DFT results

short-circuited TiN(111)/Al0.67Sc0.33N(0001)/TiN(111) capacitor with a wurtzite film and Ti-terminated electrodes, 8 cation planes thick, ordered alloy with zigzag chains of the rarer cation, rock-salt TiN strained to fit the film, single domain, with Mg in place of all the outermost cations at its top interface / PBEsol with a finer k-mesh on r2SCAN+rVV10 geometries (remark: not checked against measurements; the electrode is strained by up to 5.6%; an interface reacted) / energy difference between the two polarisation directions (upward minus downward): 0.11 J m⁻²
FE PbZr0.5Ti0.5O3 (tetragonal, P4mm, (001) orientation) between the Ir-terminated faces of two IrAl(001) electrodes shorted together, 16 cation planes thick, ending in (Zr,Ti)O2 below and PbO above, ordered alloy, CsCl-type IrAl strained to fit the film, abrupt single-domain model / PBEsol with a finer k-mesh on r2SCAN+rVV10 geometries (remark: not checked against measurements; the electrode is strained by up to 5.7%; an energy is sensitive to the k-mesh) / energy difference between the two polarisation directions (upward minus downward): -0.43 J m⁻²